{"formula": "freestanding (100)-oriented HfO2 thin film 6 cation layers thick, cut from the ferroelectric orthorhombic Pca2_1 phase", "case": "2 Y_Hf (top cation layer) + 1 V_O per 1×2 cell, cell area 51 Å², clean slab, polar axis ∥ [001]", "xc": "r2SCAN+rVV10", "remark": "not checked against measurements; the doped film is only metastable", "doping reaction energy (reactant: bixbyite Y2O3, by-product: monoclinic HfO2) [eV per Y]": 0.081, "E_vac offset change vs. undoped film (dopant-side face − far face) [eV]": -1.19}
{"formula": "unsupported (0001) slab of corundum-type α-Al2O3 (space group R-3c) containing 7 cation layers", "case": "indexed on a 4.8 × 4.8 × 13.0 Å cell, 2×2 cell, bare, doped with 1 Y for Al per 78 Å² cell, dopants in the second cation layer", "xc": "one-shot HSE06 on r2SCAN+rVV10 orbitals and geometries", "remark": "not checked against measurements", "solution energy (taking up bixbyite Y2O3 and giving off corundum) [eV per Y]": 2.511}
{"formula": "free-standing (-111) slab of monoclinic (P21/c) ZrO2 with 6 cation layers", "case": "clean surfaces, 2 Y substituting for Zr and 1 O vacancy per 44 Å² cell, dopants in the subsurface (second) cation layer", "xc": "r2SCAN on r2SCAN+rVV10 geometries", "remark": "not checked against measurements", "doping reaction energy (reactant: bixbyite Y2O3, by-product: monoclinic ZrO2) [eV per Y]": 0.458, "E_vac offset change vs. undoped film (dopant-side face − far face) [eV]": -0.52}
{"formula": "freestanding (100)-oriented Hf0.5Zr0.5O2 thin film 6 cation layers thick, cut from the ferroelectric orthorhombic Pca2_1 phase", "case": "polar axis c, Hf and Zr in alternate planes, 1×2 cell, bare, doped with 2 Y for Hf and 1 O vacancy per 51 Å² cell, dopants in the middle layers", "xc": "one-shot HSE06 on r2SCAN+rVV10 orbitals and geometries", "remark": "not checked against measurements; the doped film is only metastable", "doping reaction energy (reactant: bixbyite Y2O3, by-product: monoclinic HfO2) [eV per Y]": 0.586}